With DFT-r2SCAN, we obtain for the Sn_Si–V_O pair in α-quartz SiO₂ [P3₂21, #154] (net charge +2 e) (remark: such values missed their lab check; an unsure alignment) an initial-state O 1s core-level binding energy shift relative to the pristine crystal for an atom 2.4 Å from the defect center of 1.74 eV, an initial-state O 1s core-level binding energy shift relative to the pristine crystal for an atom 2.7 Å from the defect center of 1.70 eV, an initial-state O 1s core-level binding-energy shift relative to the perfect crystal (single atom 2.9 Å from the defect center, lower value of the 2 inequivalent sites at that distance) of 1.54 eV, an initial-state O 1s core-level binding energy shift relative to the pristine crystal for an atom 2.9 Å from the defect center (higher value of 2 inequivalent site types at that distance) of 1.79 eV, an initial-state Si 2p core-level binding energy shift relative to the pristine crystal for an atom 2.9 Å from the defect center of 2.26 eV and an initial-state O 1s core-level binding energy shift relative to the pristine crystal for an atom 3.0 Å from the defect center of 1.78 eV.

Calculations on a Nᵢ center in corundum (Al₂O₃) (net charge -1 e) with DFT-r2SCAN (remark: such values missed their lab check) yield an initial-state O 1s core-level binding-energy shift relative to the perfect crystal (single atom 2.9 Å from the defect center, lower value of the 2 inequivalent sites at that distance) of -0.45 eV, an initial-state O 1s core-level binding energy shift relative to the pristine crystal, averaged over 2 atoms at 2.9 Å from the defect center (higher value of 2 inequivalent site types at that distance) of -0.35 eV, an initial-state O 1s core-level binding energy shift relative to the pristine crystal for an atom 3.1 Å from the defect center of -0.63 eV, an initial-state O 1s core-level binding energy shift relative to the pristine crystal for an atom 3.3 Å from the defect center of -0.60 eV and an initial-state O 1s core-level binding energy shift relative to the pristine crystal for an atom 3.5 Å from the defect center of -0.82 eV.

Calculations on the Si_In–V_O pair in bixbyite In₂O₃ [Ia-3, #206] (+3 charge state, on the indium site with 6 oxygen neighbors between 2.13 and 2.23 Å) with DFT-r2SCAN (remark: such values missed their lab check) yield an O 1s binding-energy shift from the defect-free crystal in the initial-state approximation (average of 2 atoms 3.5 Å from the defect center) of 1.17 eV, an initial-state O 1s core-level binding energy shift relative to the pristine crystal for an atom 3.8 Å from the defect center of 1.11 eV, an initial-state O 1s core-level binding energy shift relative to the pristine crystal for an atom 4.1 Å from the defect center of 0.98 eV and an initial-state O 1s core-level binding energy shift relative to the pristine crystal for an atom 4.2 Å from the defect center of 0.91 eV.

Calculations on the In_Ga–V_O pair in β-Ga₂O₃ [C2/m, #12] (0 charge state, on the oxygen site coordinated by 3 Ga at 1.84 to 1.94 Å and the gallium site coordinated by 4 O at 1.84 to 1.87 Å) with DFT-r2SCAN (remark: such values missed their lab check) yield an O 1s BE shift vs. the defect-free crystal in the initial-state approximation (single atom 2.5 Å from the defect centre, 3rd highest in value of 3 environments at this distance) of -0.51 eV, an initial-state ΔE_B(O 1s) w.r.t. perfect crystal (one atom at r = 2.5 Å from defect center, 2nd highest value of 3 site types at this r) of -0.43 eV, an initial-state O 1s core-level binding-energy shift relative to the perfect crystal (single atom 2.5 Å from the defect center, highest value among 3 inequivalent sites at that distance) of -0.31 eV, an initial-state O 1s core-level binding-energy shift relative to the perfect crystal (single atom 2.8 Å from the defect center, lower value of the 2 inequivalent sites at that distance) of 0.16 eV, an initial-state O 1s core-level binding energy shift relative to the pristine crystal for an atom 2.8 Å from the defect center (higher value of 2 inequivalent site types at that distance) of 0.34 eV and an initial-state O 1s core-level binding energy shift relative to the pristine crystal for an atom 3.0 Å from the defect center of 0.20 eV.

Calculations on a Hᵢ center in MgO [Fm-3m, #225] (net charge +1 e) with DFT-r2SCAN (remark: such values missed their lab check) yield an initial-state O 1s core-level binding energy shift relative to the pristine crystal for an atom 1.0 Å from the defect center of 2.94 eV, an O 1s binding-energy shift from the defect-free crystal in the initial-state approximation (average of 3 atoms 2.2 Å from the defect center) of 0.60 eV and an O 1s binding-energy shift from the defect-free crystal in the initial-state approximation (average of 4 atoms 3.1 Å from the defect center) of 0.47 eV.

Calculations on the F_O–V_O pair in monoclinic HfO₂ [P2₁/c, #14] (charge state +1, at two O sites coordinated by 4 Hf at 2.14–2.25 Å and 3 Hf at 2.04–2.14 Å, respectively) with DFT-r2SCAN (remark: such values missed their lab check) yield an initial-state O 1s core-level binding energy shift relative to the pristine crystal for an atom 3.6 Å from the defect center of 0.40 eV, an initial-state O 1s core-level binding energy shift relative to the pristine crystal for an atom 3.8 Å from the defect center of 0.37 eV, an initial-state O 1s core-level binding energy shift relative to the pristine crystal for an atom 3.9 Å from the defect center of 0.24 eV, an initial-state O 1s core-level binding energy shift relative to the pristine crystal for an atom 4.6 Å from the defect center of 0.42 eV and an initial-state O 1s core-level binding energy shift relative to the pristine crystal for an atom 5.5 Å from the defect center of 0.32 eV.

Calculations on a Hᵢ center in monoclinic ZrO₂ [P2₁/c, #14] (net charge -1 e) with DFT-r2SCAN (remark: such values missed their lab check) yield an initial-state O 1s core-level binding energy shift relative to the pristine crystal for an atom 2.9 Å from the defect center of -0.13 eV, an initial-state O 1s core-level binding energy shift relative to the pristine crystal for an atom 3.6 Å from the defect center of -0.24 eV, an initial-state O 1s core-level binding energy shift relative to the pristine crystal for an atom 3.9 Å from the defect center of -0.27 eV and an initial-state O 1s core-level binding energy shift relative to the pristine crystal for an atom 4.0 Å from the defect center of -0.27 eV.

With DFT-r2SCAN, we obtain for interstitial H next to interstitial O in InGaZnO4 [P2/m] (Ga and Zn ordered in rows, charge -1) (remark: such values missed their lab check) an initial-state O 1s core-level binding energy shift relative to the pristine crystal for an atom 5.0 Å from the defect center of -0.71 eV and an O 1s binding-energy shift from the defect-free crystal in the initial-state approximation (average of 2 atoms 5.1 Å from the defect center) of -0.84 eV.

With DFT-r2SCAN, we obtain for a Ge_Zn center in wurtzite ZnO (net charge +2 e) (remark: such values missed their lab check) an O 1s binding-energy shift from the defect-free crystal in the initial-state approximation (average of 4 atoms 1.8 Å from the defect center) of 2.00 eV and an initial-state O 1s core-level binding energy shift relative to the pristine crystal for an atom 3.2 Å from the defect center of 0.90 eV.

Calculations on the V_Hf–Hᵢ pair in hafnon (HfSiO₄) (net charge -3 e) with DFT-r2SCAN (remark: such values missed their lab check) yield an initial-state O 1s core-level binding energy shift relative to the pristine crystal for an atom 2.8 Å from the defect center of -2.19 eV, an initial-state O 1s core-level binding energy shift relative to the pristine crystal for an atom 3.1 Å from the defect center of -1.95 eV, an initial-state O 1s core-level binding-energy shift relative to the perfect crystal (single atom 3.6 Å from the defect center, lower value of the 2 inequivalent sites at that distance) of -0.75 eV, an initial-state O 1s core-level binding energy shift relative to the pristine crystal for an atom 3.6 Å from the defect center (higher value of 2 inequivalent site types at that distance) of -0.66 eV and an initial-state O 1s core-level binding energy shift relative to the pristine crystal for an atom 3.8 Å from the defect center of -0.53 eV.

Calculations on a vacancy of O next to interstitial H in HfZrO4 [Pc] (polar orthorhombic phase, Hf and Zr in alternate (001) planes, charge -3, on the O site with 2 Zr at 2.04 to 2.16 Å and 1 Hf at 2.13 Å) with DFT-r2SCAN (remark: such values missed their lab check) yield an initial-state O 1s core-level binding energy shift relative to the pristine crystal for an atom 2.4 Å from the defect center of -0.35 eV, an O 1s BE shift vs. the defect-free crystal in the initial-state approximation (single atom 2.7 Å from the defect centre, 3rd highest in value of 3 environments at this distance) of -0.67 eV, an initial-state ΔE_B(O 1s) w.r.t. perfect crystal (one atom at r = 2.7 Å from defect center, 2nd highest value of 3 site types at this r) of -0.49 eV, a mean initial-state O 1s core-level shift (ΔBE) from the perfect lattice for 2 atoms in the shell 2.7 Å from the defect center, highest in value of the shell's 3 environments of -0.34 eV, an initial-state O 1s core-level binding-energy shift relative to the perfect crystal (single atom 2.9 Å from the defect center, lower value of the 2 inequivalent sites at that distance) of -0.33 eV and an initial-state O 1s core-level binding energy shift relative to the pristine crystal for an atom 2.9 Å from the defect center (higher value of 2 inequivalent site types at that distance) of -0.26 eV.

With DFT-r2SCAN, we obtain for the Hᵢ–Hᵢ pair in romarchite (SnO) (net charge 0 e) (remark: such values missed their lab check) an O 1s binding-energy shift from the defect-free crystal in the initial-state approximation (average of 4 atoms 2.5 Å from the defect center) of -0.07 eV and an O 1s binding-energy shift from the defect-free crystal in the initial-state approximation (average of 4 atoms 4.2 Å from the defect center) of -0.03 eV.